Calculated properties

At the N12 level, an ordered Mg0.4Zn0.6S0.8Te0.2(11-20) slab in No. 160 (3.9 Å thick) shows an electron affinity (EA) of 3.1 eV.
According to DFT-r2SCAN, a neutral Li-on-Ba antisite (site 1 of 2) in lithium barium niobium oxide LiBa3Nb2O9 in No. 164 (45 atoms per supercell, pure elements as reference) has a formation energy of 5.5 eV.
At the DFT-r2SCAN level, In-site Ge in Mg2InPN4 in No. 31 (1/8 substitution) shows a cell spin magnetic moment of 1 μB and a largest on-site spin moment of 0.117 μB.
According to HISS+SOC, Sn2GeTeSe3 in No. 8 (remark: doubtful: it relaxed to a cell whose proportions differ from the given one's by over 8%) has a calculated bandgap energy of 0.2 eV.
At the DFT-r2SCAN level, the (001) surface of Zr8Bi in I4/mmm (6.3 Å film) shows a vacuum work function of 3.6 eV.
At the DFT-HSE06 level, ScSeS in No. 2 shows a calculated bandgap energy of 2.0 eV.
At the optPBE-vdW level, a neutral In-on-Ni antisite in NiAu2In in P4/mmm (32-atom cell, from the pure elements) (remark: doubtful: it includes the strain energy of another functional's geometry) shows a formation energy of 1.1 eV.
At the PET-MAD-S 1.6 (machine-learned potential) level, Rh-site Au in Nb-Mn-Rh compound Nb6MnRh in No. 200 (1/4 substitution) shows a substitution energy of 0.8 eV.